The nearest metal to an H on metal at an O vacancy holding one H (charge +1) in amorphous oxide of In and Zn in the atomic ratio 1:5 was studied in HSE06 ΔSCF on r²SCAN geometries (remark: not checked against measurements; a learned potential made the glass; without the cell's charged background, about 0.2 eV higher per unit of positive charge; some sites include a lasting rearrangement of the glass), where its average Zn 2p chemical shift at 18 zinc sites from the mean zinc binding energy in the defect-free film equals 0.31 eV, its minimum Zn 2p core-level shift (CLS) across 18 Zn sites, referenced to the mean Zn binding energy in the defect-free film equals -0.08 eV and its Zn 2p BE shift vs. the defect-free film's Zn mean (highest of 18 sites occupied by Zn) equals 0.72 eV. Within LDA, a perovskite cell of 8 BaTiO3 units with 1 of its barium atoms replaced by cadmium (stress-free, space group Amm2, pseudocubic axes a ≤ b ≤ c, single domain at 0 K and fixed strain) (remark: the same calculation in r2SCAN+rVV10 missed its lab check; functionals give different space groups; the cell is polar, so this may be a frozen ferroelectric's response; one mode may be slightly unstable) is found to have an a-axis relative permittivity between −1 and +1 MV/cm of 171, a polarization change ΔP along a under an applied field of 1 MV/cm of 15.08 μC cm⁻² and an energy storage density at 1 MV/cm along the a axis of 5.28 J/cm³.